DFT results

formula, case, method, remark, result
"TiN(111), with a full layer of NH in the places of the next N", "reaction N-H* + Hf(NEtMe)4 → N-Hf(NEtMe)3* + HNEtMe (Hf(NEtMe)4 = tetrakis(ethylmethylamido)hafnium), 1.47 nm² cell, gas at 10 Pa", transition-state theory on optB88-vdW//r2SCAN+rVV10, "r2SCAN+rVV10 missed its lab check on sticking probabilities; from a constrained structure, not a true saddle; with estimated vibrations", Arrhenius activation energy of the reaction from the adsorbed state at 250 °C 1.15 eV; log10(k/s⁻¹) from the adsorbed state at 250 °C -2.4; log10 of the reaction probability at 250 °C -11.9
"Si(100)-(2×1), with one H on each dimer atom, carrying the product of Mo(cht)(CO)3 → Mo(cht)(CO)2* + CO", "H2 adsorbed, surface cell area 1.18 nm², p = 10 Pa", transition-state theory on rev-vdW-DF2//r2SCAN+rVV10, not checked against measurements, "log10(θ) at adsorption-desorption equilibrium for the intact molecule, 250 °C, reactions ignored -7.3"
β-Si3N4(0001) terminated with 6.0 Cl/nm² and 6.0 NH/nm², "tricarbonyl(2,3-dimethylbutadiene)ruthenium adsorbed, 1.50 nm² supercell", optB88-vdW//r2SCAN+rVV10, not checked against measurements, "adsorption energy for molecular (undissociated) adsorption, negative if favourable -0.61 eV"
"wz-CoO(0001) with 5.7 bridging OH nm⁻², as a model of the native oxide on cobalt", "reaction Mo(NtBu)2(NMe2)2 → Mo(NtBu)2(NMe2)* + NMe2* (Mo(NtBu)2(NMe2)2 = bis(tert-butylimido)bis(dimethylamido)molybdenum), 1.40 nm² supercell", r2SCAN+rVV10, -, Bader charge on the reacting Co atom in the transition state 1.29 e; Bader charge on the reacting O atom in the transition state -1.24 e; Bader charge on the reacting Mo atom in the transition state 2.34 e; Bader charge on the reacting N atom in the transition state -1.15 e
bare tungsten(110), "reaction [C4H9S]* + SiH3(NSi2H6) → NSi2H6* + [C4H9S]SiH3 at a full inhibitor layer of butanethiol (bound by BuSH → C4H9S* + ½ H2; 6.1 per nm²), less one molecule per cell,, 1.48 nm² supercell", optB88-vdW//r2SCAN+rVV10, not checked against measurements; the reference layer relaxed to a lower form; the top may be a constrained point on the way into the layer, saddle-point energy relative to the isolated reactants 0.55 eV
a-HfO2 slab with 6.7 surface OH per nm², "reaction [C4H9S]* + ZrCl4 → Cl* + [C4H9S]ZrCl3 at a full inhibitor layer of butanethiol (bound by BuSH + OH* → C4H9S* + H2O; 3.3 per nm²), 1.19 nm² supercell", ωB97M-V//r2SCAN+rVV10, not checked against measurements; in the adsorbed product the ligand only bridges to the surface; one patch of a glass that a learned potential made, "ΔE, separated reactants → adsorbed products -1.07 eV"
"amorphous MoO3 with 4.1 OH per nm² (a model of molybdenum's native oxide), carrying the product of Mo(MeCp)(CO)2(NO) → Mo(MeCp)(CO)(NO)* + CO", "H2 adsorbed, 1.46 nm² supercell", transition-state theory on r2SCAN+rVV10, not checked against measurements; one patch of a glass that a learned potential made; the precursor's own reaction is doubtful, "log10[k_des,mol (s⁻¹)] at 350 °C 13.1; log10[k_des,mol (s⁻¹)] at 450 °C 13.1"
bare Cu(111), "reaction RuO4 → RuO3* + O* at a full inhibitor layer of butyltrihydroxysilane (bound by Si(nBu)(OH)3 → SiC4H11O3* + ½ H2; 5.4 per nm²), less one molecule per cell,, 1.48 nm² cell, gas at 10 Pa", transition-state theory on optB88-vdW//r2SCAN+rVV10, "not checked against measurements; from a constrained structure, not a true saddle; the inhibitors move aside, over an unknown barrier; the rate leaves out the wait in a deeper state, so may be far too fast; the reference layer relaxed to a lower form; the top may be a constrained point on the way into the layer; with estimated vibrations", "log10(r_net / s⁻¹) per site at 150 °C, competing reactions neglected 0.5; log10(r_net / s⁻¹) per site at 250 °C, competing reactions neglected -1.9; log10(r_net / s⁻¹) per site at 350 °C, competing reactions neglected -3.5"